First-principles data

| Formula | Symmetry | Method | Net magnetic moment [μB per atom] |
|---|---|---|---|
| MoAu₅ | P2/m, no. 10 | HSE06 hybrid DFT | 0.6 |
| CsFeF₆ | R3̄m, no. 166 | r2SCAN meta-GGA | 0.4 |